Computed values

non-crystalline In–Ga–Zn oxide with [In]:[Ga]:[Zn] = 2:2:1, In atom (bonded to 6 O; 2.93 Å from the defect) at interstitial H (charge -1; as a hydroxyl; nearest metals In at 2.6 Å, In at 2.8 Å, In at 2.9 Å, Ga at 3.0 Å and In at 3.1 Å); LAK on r2SCAN geometries (remark: such values missed their lab check, which had only other elements; a learned potential made the glass; the structure isn't a minimum in HSE06; metals trap two of the electrons, and in HSE06 such forms are almost never as stable as charge +1; includes a lasting rearrangement of the glass); C_Q(¹¹⁵In) -275 MHz
α-quartz SiO2 [P3221, No. 154], yttrium atom occupying a silicon lattice site, charge 0, spin 1/2, about C1 symmetry, nucleus: Si with 4 O at 1.60 to 1.61 Å, 3.53 Å from the atom with the most spin; r2SCAN on HSE06 geometries; spin-up minus spin-down electron count in the atom's Voronoi cell 0.000 electrons
bare (110) face of tungsten, reaction Hf(NO3)4 → HfN4O12* (with its ring open) at a full inhibitor layer of butanethiol (bound by BuSH → C4H9* + S* + ½ H2; 2.7 per nm²), 1.48 nm² surface unit cell, gas-phase pressure of 10 Pa; transition-state theory on rev-vdW-DF2//r2SCAN+rVV10 (remark: not checked against measurements; an upper limit; with estimated vibrations); log10 of the reaction probability per surface collision at 250 °C 0.0
WO3 [P21/c, No. 14], titanium atom occupying a tungsten lattice site; DFT (r2SCAN) (remark: this charge state isn't settled); on-site magnetic moment of Ti in the +1 charge state, integrated over the PAW sphere -0.03 Bohr magnetons
outward diffusion of O at the Al-terminated Al3Ti(110) surface, the most weakly bound atom of an adsorbed layer of 10.0 O atoms/nm² (7 per cell), with the others left on the surface, from its most stable site up to 2.15 Å deep to that on the surface; r2SCAN+rVV10 on rescaled rev-vdW-DF2 geometries (remark: not checked against measurements; the layer reconstructs the surface, and other reconstructions may be lower; metastable, as a structure with another adatom moved lies lower); overall energy barrier without zero-point correction 0.69 eV
non-crystalline InGaZnO4, O atom (neighbours Ga at 1.85 Å (which has 4 O), In at 2.19 Å (6 O), In at 2.23 Å (6 O), In at 2.63 Å (6 O); 3.93 Å from the defect) at an O vacancy (charge +2; the missing O was bonded to 2 Ga and 1 Zn; nearest metals Ga at 2.3 Å, Zn at 2.4 Å, Ga at 2.4 Å, Ga at 3.1 Å and In at 3.5 Å); r2SCAN with half a core hole (remark: such values missed their lab check; a learned potential made the glass); ΔE_onset (O K-edge XAS, relative to the same atom without the defect) 0.46 eV; O K-edge XAS centroid shift vs. the same atom in the defect-free structure -0.01 eV
perovskite BaTiO3 with 1 Mg for Ba in 8 formula units, stress-free, space group P4mm, pseudocubic axes a ≤ b ≤ c; r2SCAN+rVV10 (remark: not checked against measurements); lattice parameter a 3.938 Å; unit-cell dimension b 3.938 Å; unit cell parameter c 4.137 Å; volume per f.u. 64.15 Å^3; mean bridging-anion bond angle between neighbouring octahedra 171.2 degrees
elementary step Mo(CH2CHCHCH2)3* + * → Mo(CH2CHCHCH2)2* + CH2CHCHCH2* on Mo(110); r2SCAN+rVV10//rev-vdW-DF2 (remark: this method puts whole depositions too far uphill); ΔE of reaction with adsorbates at infinite separation -0.99 eV
non-crystalline In–Ga–Zn oxide with [In]:[Ga]:[Zn] = 10:1:1, In atom (neighbours O at 2.01, 2.10, 2.11 and 2.20 Å; H at 1.99 Å; nearest metal In at 3.06 Å; 1.99 Å from the defect) at an O vacancy holding two H (charge +2; as one H on metal and a hydroxyl; the missing O was bonded to 4 In; nearest metals In at 2.1 Å, In at 2.2 Å, In at 2.3 Å, In at 2.3 Å and In at 3.4 Å); DFT (r2SCAN) (remark: such values missed their lab check, which had only other elements; a learned potential made the glass); C_Q(¹¹⁵In) 211 MHz; electric-field-gradient (EFG) asymmetry η 0.52
otherwise hydrogen-covered silicon (110) surface, reaction SiHCl3(g) → SiHCl2* + Cl* (dissociative adsorption) at two bonded surface atoms (bare Ge and bare Ge), 1.25 nm² simulation cell; transition-state theory on HSE06-D3(BJ)//r2SCAN+rVV10 with a ωB97M-V cluster correction (remark: r2SCAN+rVV10 missed its lab check on barriers); log10 of the surface reaction rate constant in s⁻¹, starting from the adsorbed state, at 800 °C 9.3; log10 of the surface reaction rate constant in s⁻¹, starting from the adsorbed state, at 1000 °C 9.7
erbium-doped tetragonal HfO2 (space group P42/nmc) with Er on 6.25% of its cation sites and compensating vacancies on 1.56% of its O sites, Hf30Er2O63 SQS supercell, one configuration, matched to the polar phase's (111) plane at -2% biaxial strain, own lowest-energy orientation; r2SCAN+rVV10 (remark: the tetragonal cell is distorted, and is tetragonal only on average); crystallographic density 10.404 g/cm3; effective polar optical phonon frequency 246 1/cm
amorphous SiO2 network averaging 1/6 OH group per Si atom (model stoichiometry Si36O75H6), one Ne atom, bottleneck site of one supercell, within a ring formed by 13 Si and 13 O atoms, centred 1.86 Å from the closest atom of the undistorted network, shortest contact Ne···H = 2.26 Å; r2SCAN+rVV10 (remark: not checked against measurements; the glass is a bond-switching model; the top is approximate, as no saddle converged); permeation barrier (highest point on the lowest-barrier path through the glass, relative to the free gas) 0.29 eV; bottleneck energy of the easiest diffusion path through the glass, relative to the most stable site 0.46 eV; zero-point energy correction to the permeation barrier 0.03 eV
reaction Al(CH3CH(CH2)CH3)3* → Al(CH3CH(CH2)CH3)2* + CH3CH(CH2)CH3* on Al-terminated Al3Ta(110); optB88-vdW//rev-vdW-DF2 (remark: the same calculation in rev-vdW-DF2 missed its lab check); forward activation barrier from the adsorbed reactant 0.03 eV; ETS − E(gas-phase reactant) -1.25 eV
gadolinium-doped wurtzite GaN (50% of cation sites), σ = 0, Ga24Gd24N48 SQS (one configuration), homogeneous P reversal, wurtzite → h-BN-like → inverted wurtzite; HSE06 on r2SCAN+rVV10 geometries (remark: 4f levels left out); calculated band-gap energy (at the transition state) 2.05 eV
single-layer Ga2S3 with an α-In2Se3-type structure, subjected to -2% biaxial strain, after structural optimization of a polar input geometry, tetracoordinate metal beneath hexacoordinate metal; HSE06 on r2SCAN+rVV10 geometries (remark: not checked against measurements); calculated band-gap energy 2.66 eV
(-112) twin grain boundary in monoclinic ZrO2; DFT (r2SCAN) (remark: not checked against measurements); bulk W_sep on the GB planes 3.01 J/m²